r2SCAN+rVV10 predicts that orthorhombic TlAgUS3 [#63] has an effective mass of electrons of 4.60 mₑ.

r2SCAN+rVV10 gives monoclinic Bi2MnTe4 [#12] an effective mass of electrons of 0.62 mₑ.

DFT (r2SCAN) gives Ba8In6O17 [C2/m] an effective mass of electrons of 0.43 mₑ.

r2SCAN+rVV10 predicts that triclinic C12H8ClFN4O7 [#2] has an effective mass of electrons of 14.00 mₑ.